1. norbergite-type Fe$_{3}$BO$_{6}$(121) surface: r2SCAN+U surface energy 1.28 J/m2
2. BaHg2(AsO4)2 [P21/c], (010) surface: r²SCAN ionization potential 6.59 eV